DFT results

Calculations on monoclinic intermetallic Ag<sub>2</sub>Au in Cm with r2SCAN yield an elastic constant (C11) of 167 GPa, an elastic constant (C12) of 90.4 GPa, an elastic constant (C13) of 96.3 GPa, an elastic constant (C22) of 160 GPa, an elastic constant (C23) of 102 GPa and an elastic constant (C33) of 153 GPa.
With r2SCAN, we obtain for rhombohedral intermetallic Ca<sub>2</sub>La<sub>2</sub>Rh<sub>3</sub> in R-3m an elastic constant (C11) of 83.2 GPa, an elastic constant (C12) of 48.1 GPa, an elastic constant (C13) of 52.9 GPa, an elastic constant (C33) of 67.9 GPa, an elastic constant (C44) of 31.4 GPa and an elastic constant (C14) of 16.1 GPa.
With r2SCAN+U, we obtain for monoclinic BaCaVO(PO<sub>4</sub>)<sub>2</sub> in P2<sub>1</sub>/c an elastic constant (C44) of 54.2 GPa, an elastic constant (C55) of 43.7 GPa, an elastic constant (C66) of 37.8 GPa, an elastic constant (C15) of 10.3 GPa, an elastic constant (C25) of 8.4 GPa and an elastic constant (C35) of 16.0 GPa.
With r2SCAN+U, we obtain for monoclinic calcium iron niobium oxide Ca<sub>2</sub>FeNb<sub>2</sub>O<sub>8</sub> in C2/c an elastic constant (C44) of 56.1 GPa, an elastic constant (C55) of 47.6 GPa, an elastic constant (C66) of 33.6 GPa, an elastic constant (C15) of 22.1 GPa, an elastic constant (C25) of -0.6 GPa and an elastic constant (C35) of 24.4 GPa.
Calculations on monoclinic palladium aluminum germanide Pd<sub>8</sub>Al<sub>2</sub>Ge in C2/m with r2SCAN yield an elastic constant (C11) of 134 GPa, an elastic constant (C12) of 139 GPa, an elastic constant (C13) of 146 GPa, an elastic constant (C22) of 223 GPa, an elastic constant (C23) of 164 GPa and an elastic constant (C33) of 199 GPa.
With r2SCAN+rVV10, we obtain for cubic gallium chromium telluride GaCr<sub>4</sub>Te<sub>8</sub> in F-43m an elastic constant (C11) of 63.5 GPa, an elastic constant (C12) of 32.5 GPa and an elastic constant (C44) of 16.3 GPa.
With r2SCAN+rVV10, we obtain for triclinic TeSe in P1 an elastic constant (C24) of -8.4 GPa, an elastic constant (C25) of -0.5 GPa, an elastic constant (C26) of -0.1 GPa, an elastic constant (C34) of -2.4 GPa, an elastic constant (C35) of -1.1 GPa and an elastic constant (C36) of -0.7 GPa.
With r2SCAN, we obtain for BaCuTiS3 in Cmcm an elastic constant (C11) of 129 GPa, an elastic constant (C12) of 46.1 GPa, an elastic constant (C13) of 34.5 GPa, an elastic constant (C22) of 106 GPa, an elastic constant (C23) of 36.5 GPa and an elastic constant (C33) of 148 GPa.
With r2SCAN, we obtain for ZnSc6S5 in C2/m an elastic constant (C46) of 21.5 GPa.
With r2SCAN, we obtain for monoclinic scandium ruthenium silicide Sc<sub>2</sub>Ru<sub>3</sub>Si<sub>4</sub> in C2/c an elastic constant (C46) of -5.4 GPa.
With r2SCAN, we obtain for ScAgZnIn in F-43m an elastic constant (C11) of 108 GPa, an elastic constant (C12) of 80.4 GPa and an elastic constant (C44) of 56.1 GPa.
With r2SCAN, we obtain for monazite-type SrSeO<sub>4</sub> an elastic constant (C44) of 29.3 GPa, an elastic constant (C55) of 23.4 GPa, an elastic constant (C66) of 25.4 GPa, an elastic constant (C15) of 0.4 GPa, an elastic constant (C25) of -7.5 GPa and an elastic constant (C35) of -7.8 GPa.